DFT results

Calculations on W2Mo in Cmcm with HISS yield a lowest optical phonon at the zone centre (negative if imaginary) of 127.1 cm⁻¹.